rhombohedral LaAlO₃ (R-3c, No. 167), point defect Cu_{Al}, energetically preferred configuration in each charge state / DFT-r2SCAN (remark: rough, as the host's stress is far from linear; the supercell may bias an open shell's anisotropy; not checked against measurements) / slope of the defect formation energy versus biaxial strain in the (001) plane (tensile positive) for charge state 0: -89 meV/% / ∂E_form/∂ε for [100] uniaxial loading with free lateral relaxation, tensile strain positive, charge 0: -20 meV/%
amorphous In-Zn oxide (In:Zn = 1:5), O atom (neighbours Zn at 1.97 Å (which has 4 O), Zn at 1.98 Å (4 O), Zn at 2.00 Å (3 O), In at 2.14 Å (5 O); 3.66 Å from the defect) at an O vacancy (charge 0; the missing O was bonded to 1 In and 3 Zn; nearest metals Zn at 1.6 Å, Zn at 1.7 Å, In at 2.2 Å, Zn at 2.6 Å and Zn at 3.1 Å) / DFT-r2SCAN (remark: not checked against measurements; a learned potential made the glass; with the core hole its sign may differ) / ΔEB(O 1s, initial state) with respect to the pristine-film O average: 0.57 eV / initial-state chemical shift of the O 1s XPS binding energy from the same atom's defect-free value: 0.33 eV
Si dangling bond (backed by three N) with added O near the interface of SiO2 on Si3N4, z = 2.0 Å into amorphous Si₃N₄, with z = 0 at interface 1 / DFT-HSE06 (remark: one site in one model; the defect moves or rebonds away from this site; this method missed its lab check) / isotropic HFCC (14N) of the atom with the largest spin population, charge state 0: 23.7 MHz
fluorinated wurtzite ZnO(10-10), with 11.9 F per nm², ligand transfer F* + SiCl(CH3)3 → Cl* + SiF(CH3)3, which hands Cl to a top Zn atom (originally bonded to 4 F and 1 O), 1.34 nm² cell / r2SCAN+rVV10 (remark: the surface is metastable, as it has a lower form) / new chlorine–zinc bond length in the product: 2.29 angstrom
the aqueous cleavage of the Sn-O bond of Sn(OH)3-OSn(OH)3 (a cluster model of SnO2) by HF, 1 further explicit water, etchant at 1 mol/L, a path on which the metal first binds the new group / ωB97M-V/SMD//B3LYP-D4 (remark: this method missed its lab check; the change with temperature is unreliable; the metal has fewer neighbors than in many solids, so may react far more easily than its film; the metal may hold too few waters; ωB97M-V's barriers on metals are below measured ones; forms with a further bridge, which can be much lower, were left out) / maximum Gibbs energy rise from the reactants or any minimum to a later transition state at 80 °C: 55.0 kJ mol⁻¹ / common logarithm of the transition-state theory (TST) rate per bond per second in 1 molar etchant at 80 °C: 4.7
surface reaction CH₃CHNCH₃_ads → CH₃CNCH₃_ads + H_ads on Al₃Sc(111), Al/Sc termination / harmonic transition-state theory on r2SCAN+rVV10//rev-vdW-DF2 (remark: the same calculation in rev-vdW-DF2 missed its lab check on barriers) / log10 of the forward rate coefficient in s⁻¹ at 200 °C: 8.4 / log10 of the forward rate coefficient in s⁻¹ at 300 °C: 9.2 / log10 of the forward rate coefficient in s⁻¹ at 400 °C: 9.8 / log10(k_rev/s⁻¹) at 300 °C, per site at unit coverages: 7.6 / log10 of the reactive sticking coefficient at 300 °C: 0.0
AlBr₂* on γ-TiAl(110) with Al termination / r2SCAN+rVV10//rev-vdW-DF2 (remark: the same calculation in rev-vdW-DF2 missed its lab check; the slab's lower magnetic state isn't used) / formation energy, ΔE_form, using solid Al, HBr gas and H₂ gas as references: -3.83 eV
(111)-oriented TiN with O on every N site of the next growth layer and H attached to one of every three such O atoms, F atom (bonded to Ti of the surface) of reacted ClF3 (split into Cl (on Ti), 2 × F (on Ti) and HF (with H from the slab, with no bond to the surface)), adsorption density 1.08 nm⁻² / RPBE ΔSCF on r2SCAN+rVV10 geometries (remark: its lab check passed, but had no case like this; an idealized termination; other products may be lower) / Fermi-referenced F 1s XPS binding energy calibrated to a single measured peak: 683.77 eV
gas-phase dissociative electron attachment e⁻ + Zr(CH2SiMe3)Cl3 → Zr(CH2SiMe3)Cl2⁻ + Cl / B2GP-PLYP-D3(BJ)//ωB97X-D3(BJ) (remark: not checked against measurements; a ground state's spin is unsure) / thermodynamic threshold energy at 0 K: 4.04 eV
amorphous InZnO_x (In/Zn = 1/3), Zn atom (bonded to 5 O; to 4 O without the defect; 3.52 Å from the defect) at an O vacancy (charge 0; the missing O was bonded to 1 In and 3 Zn; nearest metals Zn at 1.7 Å, In at 1.9 Å, Zn at 2.1 Å, Zn at 2.4 Å and Zn at 3.2 Å) / LAK on r2SCAN geometries (remark: such values missed their lab check; a learned potential made the glass; it may ionize in a larger cell) / nuclear quadrupole coupling constant C_Q of ⁶⁷Zn: 22.8 MHz
rutile TiO₂ (P4₂/mnm, No. 136), point defect Cu_{Ti}, charge +2, spin 5/2, about C1 symmetry, nucleus: O with 3 Ti at 1.91 to 2.03 Å, 3.51 Å from the atom with the most spin, mean of 2 alike / PBEsol on HSE06 geometries (remark: a lower, rearranged state exists; not a gapped ground state in this method; the sign means little, as η is near 1) / ¹⁷O nuclear quadrupole coupling e²Qq/h: 0.82 MHz
slab model of the orthorhombic Pca21 HfO₂ (001) surface (free-standing, 6 cation layers), c as polar axis, both surfaces NH-substituted (1 NH for 1 O per 26 Å² on each), P+ and P− faces as cut / r2SCAN+rVV10 (remark: not checked against measurements) / polymorph energy of the bulk from which the slab was cut, measured from the monoclinic (P21/c) bulk: 44.8 meV per cation